amorphous InGaZnO4, O atom (bonded to 4 In; 3.58 Å from the defect) at an O vacancy (charge 0; the missing O was bonded to 1 In, 1 Ga and 1 Zn; nearest metals In at 1.8 Å, Zn at 1.9 Å, Ga at 2.3 Å, In at 2.9 Å and In at 3.5 Å) / LAK on r²SCAN geometries (remark: such values missed their lab check; a learned potential made the glass) / nuclear quadrupole coupling constant C_Q of ¹⁷O: -2.37 MHz